Within LAK on r²SCAN geometries, an O atom (bonded to 1 In and 2 Zn; 3.81 Å from the defect) at an O vacancy holding one H (charge -1; as H on metal; the missing O was bonded to 2 Ga and 1 Zn; nearest metals Zn at 1.6 Å, Ga at 1.8 Å, Ga at 1.9 Å, Zn at 3.2 Å and In at 3.3 Å) in amorphous InGaZnO$_4$ (a-InGaZnO$_4$) (remark: such values missed their lab check; a learned potential made the glass; it may ionize in a larger cell; metals trap two of the electrons, and in HSE06 such forms are almost never as stable as charge +1) is found to have a ¹⁷O quadrupolar coupling constant C_Q of 2.38 MHz.